Calculated properties

PBEsol gives MgO in the rock-salt structure with Be occupying 6 of the 16 Mg sites in the cell (lowest-energy config. found, stress = 0, SG P1, pseudocubic a ≤ b ≤ c) (remark: not checked against measurements; the rock-salt cell is probably only metastable; the rock-salt cell is far from its ideal form; includes local shifts around the defects) a mean Mg polar displacement along the c axis of 0.136 Å and an ionic polarisation using formal charges of 34.3 μC/cm².